First-principles data

formula; symmetry; system; functional; remark; result
Cu4Si5O12; P-421c; -; r2SCAN meta-GGA; -; "calculated density 2.93 g/cm3; decomposition energy ΔEd (compound minus competing phases) 103 meV atom⁻¹; cohesive energy Ec 5.68 eV per atom"
Mg2NiCuZn2; C2/m; -; RPBE; -; H adsorption energy (RPBE) -0.17 eV
AlSbO3; R-3; -; HSE06+D3; -; calculated Eg 3.68 eV
La3GaN; Cmcm; (130) surface; r2SCAN meta-GGA; -; work function φ 2.63 eV
Li29MgZnO(CN2)15(NH2); P1; -; r²SCAN+rVV10; -; "shear modulus G 14 GPa; Young's modulus 39 GPa"
KBa3Hf2NbO10; Amm2; -; r2SCAN meta-GGA; -; incompressibility 115 GPa
BaLa9Ge2S8; P4/nmm; -; r2SCAN meta-GGA; -; V/N 27.3 Å^3/atom
Li3Sb(OH)6Cl2; P6_3mc; -; r²SCAN+rVV10; -; incompressibility 38 GPa
ordered Cs0.5Li0.5CuSi2O6; C2/m; -; r²SCAN+U; -; "mean specific surface energy of the Wulff polyhedron 0.58 J m⁻²; percentage of total facet area from the dominant form in the equilibrium morphology 66 %; elongation of the Wulff polyhedron 1.15"
TiAg3; P63/mmc; -; OFR2; -; "calculated density 9.23 g/cm3; DOS at EF 0.53 per eV per atom"
BaB2O4; Aea2; -; r²SCAN+rVV10; -; total magnetic moment per atom 0.00 μB/atom
RhIr; I4_1/amd; -; r2SCAN meta-GGA; -; "calculated density 17.59 g/cm3; decomposition energy ΔEd (compound minus competing phases) -2 meV atom⁻¹; cohesive energy Ec 6.29 eV per atom; DOS at EF 1.00 per eV per atom"
ordered Cs0.5Rb0.5Sc3Hf2N6; P2/m; -; DFT (PBEsol); -; "calculated density 7.41 g/cm3; decomposition energy ΔEd (compound minus competing phases) 39 meV atom⁻¹"
CdAl4O7; C2/c; -; G₀W₀@r²SCAN (with r²SCAN's spin-orbit coupling added); -; "calculated G0W0+SOC direct band gap 6.15 eV; calculated minimum direct gap minus fundamental gap from G0W0 with spin-orbit coupling 0.02 eV"
BaSrCaH4Cl2; P4/nmm; (102) surface; r2SCAN meta-GGA; -; specific surface energy 0.44 J m⁻²
Sc3TiRh4BiTe3; P-43m; (100) surface; r²SCAN+rVV10; may be polar; specific surface energy 1.55 J m⁻²
Cd3V2O8; P4_332; -; r²SCAN+U; -; "shear modulus G 36 GPa; Young's modulus 96 GPa"
CsNO2; P3121; (10-13) surface; r2SCAN meta-GGA; perhaps lowered by a distortion; specific surface energy 0.14 J m⁻²
RbScHf2Te6; P-31m; -; r²SCAN+rVV10; -; "shear modulus G 12 GPa; Young's modulus 30 GPa"
AlSiCN; Pmn2_1; -; r2SCAN meta-GGA; -; formation energy per atom -0.93 eV per atom
CaY2Te4; R-3m; -; r²SCAN+rVV10; -; "calculated density 5.11 g/cm3; decomposition energy ΔEd (compound minus competing phases) 52 meV atom⁻¹; cohesive energy Ec 4.69 eV per atom"
β-RbCuC2; -; -; r2SCAN meta-GGA; -; calculated Eg 1.95 eV
NaCaMgZrCo3Si3; P4/nmm; -; r²SCAN+rVV10, for its lowest face; -; "surface formation energy per unit area 0.27 J m⁻²; WF 2.66 eV"
MoPt3; Pmmn; elements: metals; r2SCAN meta-GGA; -; lowest E_f (antisite pair) 0.93 eV